Calculated properties

[PET-OMAD-S (machine-learned potential)] zinc-blende ZnS, (110) surface, 15.4 Å thick film: surface energy = 0.5 J/m²